First-principles data

Formula & Symmetry & Functional & Theoretical energy band gap [eV] \\
\hline
HfAgZn & P-6m2 & HSE03 & 0.00 \\